Compound, System, Method, Remark, O K-edge absorption onset at a cross section of 0.25 Mb [eV], O K-edge absorption centroid position in the 528–548 eV window [eV], Energy position of peak 1 of 2 in the O K-edge X-ray absorption near-edge structure [eV], Energy of the 2nd of 2 peaks in the O K-edge XANES [eV]
InGaZnO₄ in a low-density amorphous state at 4.75 g/cm³, "O atom (neighbours Ga at 1.83 Å (which has 4 O), Zn at 1.98 Å (4 O), In at 2.18 Å (3 O); 3.72 Å from the defect) at an O vacancy (charge 0; the missing O was bonded to 3 In; nearest metals In at 1.9 Å, In at 2.0 Å, In at 3.0 Å, Zn at 3.3 Å and In at 3.6 Å), 1 eV broadening, energies calibrated against the measured ZnO peak", LAK with a full core hole on r2SCAN geometries, such values missed their lab check; a learned potential made the glass, 531.27, 538.27, 533.8, 542.6